{"compound": "amorphous SiO2 with 4.1 OH per nm²", "system": "surface O atom (bonded to Si, and to Hf of the adsorbate; 0.5 Å below the adsorbate-free surface's top heavy atom; one of 3 alike) beside the adsorbed product of the step O-H* + (O)2HfCl2* → (O)3HfCl* + HCl (earlier: HfCl4 binds at O-H and loses Cl as HCl, then the grafted group loses Cl as HCl to another O-H), coverage 0.69 per nm²", "method": "r2SCAN+rVV10", "remark": "one small patch, and a learned potential made the glass; the surface is metastable, as it has a lower form; the product may have lower forms", "bond length d(O-Si) [Å]": 1.63, "length of the O-Hf bond to the adsorbed species [Å]": 1.98}